First-principles data

Calculations on a (010)-oriented surface of Cs2SrZn2S4 (C2/m, No. 12) (film thickness 4.1 Å) with DFT-PBEsol yield a surface formation energy of 0.4 J m⁻². Calculations on the (001) surface of Zr2TiRh3 (Immm) (14.6 Å film) with r2SCAN+SOC (remark: doubtful: it includes the strain energy of another functional's geometry) yield a surface formation energy of 1.6 J m⁻². With DFT-PBEsol, we obtain for a (111)-oriented surface of L12 USn3 (film thickness 10.5 Å) (remark: not the ground state; doubtful) a surface formation energy of 0.8 J m⁻². Calculations on a (001)-oriented surface of LaIrGe (P2_13, No. 198) (film thickness 6.5 Å) with vdW-DF2 (remark: doubtful: it includes the strain energy of another functional's geometry) yield a surface formation energy of 1.1 J m⁻². With MACE-MPA-0 (machine-learned potential), we obtain for the (11-20) surface of Ta3TiC4 (R-3m) (7.8 Å film) a surface formation energy of 2.9 J m⁻². With SevenNet-l3i5 (machine-learned potential), we obtain for a (11-20)-oriented surface of Sc2Zr3Zn2 (R3m, No. 160) (film thickness 4.8 Å) a surface formation energy of 0.8 J m⁻². Calculations on a (010)-oriented surface of IrSnTe4 (C2/m, No. 12) (film thickness 4.1 Å) with DFT (r2SCAN) (remark: doubtful: it includes the strain energy of another functional's geometry) yield a surface formation energy of 0.5 J m⁻². With hybrid DFT (HSE06), we obtain for a (11-20)-oriented surface of ZnGaAsS (R3m, No. 160) (film thickness 13.7 Å) a surface formation energy of 0.5 J m⁻². Calculations on a (10-11)-oriented surface of Rh3Al4 (R-3m, No. 166) (film thickness 10.7 Å) with DFT (LDA) (remark: doubtful: it includes the strain energy of another functional's geometry) yield a surface formation energy of 2.1 J m⁻². Calculations on a (10-10)-oriented surface of LiSnS2 (R-3m, No. 166) (film thickness 4.3 Å) with DFT-PBEsol (remark: doubtful: a label or description may not fit the structure that was computed) yield a surface formation energy of 0.4 J m⁻². With DFT-PBEsol, we obtain for a (010)-oriented surface of HfNbN2 (Pbcm, No. 57) (film thickness 10.5 Å) a surface formation energy of 2.3 J m⁻². Calculations on a (100)-oriented surface of Cs2SnBrI3 (Immm, No. 71) (film thickness 11.5 Å) with rMS-RPBEl (remark: doubtful: it includes the strain energy of another functional's geometry) yield a surface formation energy of 0.0 J m⁻². With DFT (r2SCAN), we obtain for a (010)-oriented surface of Cs2CaClI3 (Immm, No. 71) (film thickness 12.1 Å) a surface formation energy of 0.1 J m⁻². With DFT (r2SCAN), we obtain for a (010)-oriented surface of Ge2Bi2Se5 (Cm, No. 8) (film thickness 8.6 Å) a surface formation energy of 0.2 J m⁻². Calculations on a (100)-oriented surface of V5Ge (Cmmm, No. 65) (film thickness 8.2 Å) with r2SCAN+D3(BJ)-ATM+SOC yield a surface formation energy of 2.8 J m⁻². Calculations on a (11-20)-oriented surface of Mg4Rh2SnGe (P-6m2, No. 187) (film thickness 4.4 Å) with PET-OMat-S (machine-learned potential) yield a surface formation energy of 0.9 J m⁻². With HISS, we obtain for a (001)-oriented surface of La2BiTe (I4_1/amd, No. 141) (film thickness 9.7 Å) (remark: doubtful: it includes the strain energy of another functional's geometry) a surface formation energy of 0.5 J m⁻². Calculations on a (010)-oriented surface of W5Ag (Cmmm, No. 65) (film thickness 13.9 Å) with DFT (r2SCAN) yield a surface formation energy of 4.4 J m⁻². With DFT (r2SCAN), we obtain for the (100) surface of ScNbSi (P4/nmm) (3.8 Å film) a surface formation energy of 1.9 J m⁻². With DFT (r2SCAN), we obtain for a (10-10)-oriented surface of CrPdP (P-62m, No. 189) (film thickness 16.4 Å) a surface formation energy of 1.4 J m⁻². With vdW-DF3-opt2, we obtain for the (110) surface of HfIr2Zn (Fm-3m) (6.6 Å film) (remark: doubtful: it includes the strain energy of another functional's geometry) a surface formation energy of 2.3 J m⁻². With PET-OMAD-S (machine-learned potential), we obtain for a (11-20)-oriented surface of HfMoN2 (P-6m2, No. 187) (film thickness 8.8 Å) a surface formation energy of 2.3 J m⁻². Calculations on the (100) surface of Cu3Ge (I4/mmm) (3.7 Å film) with hybrid DFT (HSE06) (remark: doubtful: it includes the strain energy of another functional's geometry) yield a surface formation energy of 1.1 J m⁻². With DFT-PBEsol, we obtain for a (10-11)-oriented surface of Zr2C (R-3m, No. 166) (film thickness 11.3 Å) a surface formation energy of 2.4 J m⁻².